Calculated properties

PBE0-D3(BJ)//ωB97X-D3(BJ) gives the gas-phase ion-pair formation e⁻ + Sc(NH2)(NEtMe)2 → Sc(NH2)(NEtMe)⁻ + NEtMe⁺ (rearranged) + e⁻ (remark: not checked against measurements) a thermochemical threshold energy at 0 K of 8.34 eV. r²SCAN molecular dynamics predicts that the recoil ejection of O from the surface of initially bare Al(110), then modified (added O: 26.7 per nm²) (kick along the outward normal to the O atom, which has 2 O-Al bonds to the surface and is outermost, 0.90 nm² cell at 0 K) (remark: this method missed its lab check on differences between elements' cohesive energies) has a threshold recoil energy of 10.3 eV and a ratio of the threshold recoil energy to the frozen-atom removal energy of 1.15. r²SCAN (VASP) predicts that oxygen occupying the silicon site at a triple Shockley fault with (5,3) stacking on the (0001) plane of C1 Si1 (P6_3mc) (4H, Zhdanov symbol read toward the Si-face, q = 0, referenced to its hexagonal site in bulk) (remark: not checked against measurements) has a site energy (0.9 Å from the fault's middle towards the anion face, in cubic stacking) of 0.003 eV, a site energy (1.6 Å from the fault's middle towards the cation face, in hexagonal stacking) of -0.009 eV, a site energy (3.5 Å from the fault's middle towards the anion face, in cubic stacking) of 0.006 eV, a site energy (4.1 Å from the fault's middle towards the cation face, in cubic stacking) of 0.000 eV and a site energy (13.5 Å from the fault's middle towards the anion face, in cubic stacking) of 0.024 eV. DD-r²SCAN predicts that antimony on the indium site in In1 P1 (lowest-energy structure taken separately for each charge) has a relaxation volume (charge +2, Fermi level at the valence band top) of 5.9 Å³, a relaxation volume (charge +2, Fermi level at the conduction band bottom) of 34.0 Å³, a slope of the formation energy with tensile biaxial strain in the (001) plane (charge +2, Fermi level at the valence band top) of -24 meV/% and a slope of the formation energy with tensile strain under uniaxial stress along [110] (charge +2, Fermi level at the valence band top) of -12 meV/%. PBE0-D3(BJ)//ωB97X-D3(BJ) gives the gas-phase ligand exchange Co(CH2CHCH2)(CO)3 + TiCl4 → CoCl(CO)3 + Ti(CH2CHCH2)Cl3 (remark: not checked against measurements) a transition-state enthalpy at 298 K (relative to the separated reactants, singlet path, step 2 of 2) of 90.2 kJ/mol. rev-vdW-DF2 gives a single Nb adatom on α-cristobalite SiO2(101) with 4.9 single silanols per nm² (before reaction with the surface) (remark: the same calculation in r2SCAN+rVV10 missed its lab check; rests on an intact structure that is metastable against reacting with the surface; the program warned about an electronic state) a binding energy against the free atom (positive if bound) of 1.04 eV. ωB97M-V/SMD//B3LYP-D4 predicts that the reaction of H3PO4 with Si(OSiH3)F2–OSiH3 (model compound for SiO2) that cleaves the Si–O linkage in aqueous solution (associative attack at 1 molar etchant, with 2 more water molecules included explicitly) (remark: this method missed its lab check) has a gas-phase electronic part of the Gibbs energy barrier at 25 °C of -6.3 kJ/mol, a continuum solvation part of the Gibbs energy barrier at 25 °C of 1.5 kJ/mol, a zero-point part of the Gibbs energy barrier at 25 °C of 6.2 kJ/mol, a thermal enthalpy part of the Gibbs energy barrier at 25 °C of -0.2 kJ/mol and an entropic (-TΔS) part of the Gibbs energy barrier at 25 °C of 58.0 kJ/mol. r²SCAN molecular dynamics gives a primary O recoil in N2 O1 Si2 (sinoite (c < b < a), bonded to 2 Si, 200-atom model, 0 K, kick ~3° from [010], 74° from aiming at a bonded neighbour, trajectory line 1.6 Å from the Si atom 0.4 Å ahead, 18.8 eV knock-on, one trajectory) a distance of the struck atom from its site (at 312.31 fs) of 5.52 Å. ωB97M-V/C-PCM//B3LYP-D4 predicts that the aqueous cleavage of the Ge-Si bond of GeH2F-SiH3 (a cluster model of SiGe) by OH⁻ (3 further explicit waters, etchant at 1 mol/L, associative path) (remark: this method missed its lab check; ωB97M-V's barriers for Ge and SiGe are far above those from measured etch rates) has a Gibbs energy barrier at 25 °C (largest rise from the reactants or any minimum reached first) of 91.7 kJ/mol and a log10 of the Eyring rate per bond in s⁻¹ (25 °C, 1 mol/L of etchant) of -3.3. HSE06 on r²SCAN geometries predicts that an In atom (neighbours O at 2.08, 2.09, 2.10, 2.17, 2.38 and 2.39 Å; nearest metal Zn at 2.94 Å; 2.59 Å from the defect) at interstitial H (charge +1; as a hydroxyl; nearest metals Zn at 2.3 Å, In at 2.6 Å, Ga at 2.8 Å, Zn at 2.9 Å and Ga at 2.9 Å) in amorphous phase of In-Ga-Zn-O with 1:3:2 cation stoichiometry (remark: such values missed their lab check, which had only other elements; a learned potential made the glass; includes a lasting rearrangement of the glass) has a quadrupole coupling C_Q of ¹¹⁵In of -118 MHz and a field-gradient asymmetry η of 0.54. HSE06 on r²SCAN geometries predicts that HfO2 (Pca21) (polar orthorhombic structure, axes b < c < a, in tension along [010], other stresses relaxed) (remark: on a coarse k-mesh that may miss the band edges) has a band gap (at r2SCAN's highest stress) of 4.89 eV. ωB97M(2) with measured sublimation enthalpies and rev-vdW-DF2's formation energy of the solid predicts that the reaction 3 Ni(Me-amd)2(g) + SiHCl3(g) → Ni3Si(s) + 6 CH3NCCH2(g) + 6 HCN(g) + 8 H2(g) + 3 HCl(g) (Me-amd: N,N'-dimethylacetamidinate) (remark: the same calculation in ωB97M-V missed its lab check) has a reaction enthalpy at 298 K of 18.12 eV. ωB97M-V//r²SCAN+rVV10 gives CH4/SrO-terminated tetragonal SrTiO3(001) (clean) (molecular adsorption, coverage 0.83 nm⁻²) (remark: the real surface's reconstruction is left out) an adsorption energy (negative if bound) of -0.24 eV. DD-PBE0 on r²SCAN geometries gives interstitially incorporated Co in amorphous TeO2 (net charge +3, Fermi energy at midgap, cell average over ground-state sites) (remark: not checked against measurements; a learned potential made the glass) a solution energy (against a free Co atom) of -3.50 eV. PBEsol on HSE06 geometries predicts that an O vacancy with added NH (charge +6; 0.7 Å into the amorphous In3GaZn2O8 from the interface; nearest its centre are H at 1.2 Å, N at 1.2 Å and O at 1.3 Å) in a stack of bilayer of a-HfO2 on top of a-In3GaZn2O8 (remark: atoms' shifts narrowly missed their lab check; one small model of the interface; includes a wider rearrangement of the stack; atoms move off their sites; the passivant doesn't stay bonded at the defect; a lower structure may be missing) has an initial-state O 1s binding-energy shift caused by the defect (one atom 1.3 Å from the defect's centre) of 3.60 eV, an initial-state O 1s binding-energy shift caused by the defect (one atom 1.6 Å from the defect's centre) of 3.63 eV, an initial-state O 1s binding-energy shift caused by the defect (one atom 2.0 Å from the defect's centre) of 1.97 eV, an initial-state O 1s binding-energy shift caused by the defect (one atom 2.1 Å from the defect's centre) of 0.71 eV, an initial-state Zn 2p binding-energy shift caused by the defect (one atom 2.6 Å from the defect's centre) of 1.12 eV and an initial-state In 3d binding-energy shift caused by the defect (one atom 2.8 Å from the defect's centre) of 0.98 eV. PBE0-D3(BJ)//ωB97X-D3(BJ) predicts that the product complex of the vapor-phase ligand redistribution MoBr4 + Al(CH3)3 → Mo(CH3)Br3 + Al(CH3)2Br (triplet electronic state) (remark: not checked against measurements) has an enthalpy at 298 K relative to the separated reactants of -131.8 kJ/mol.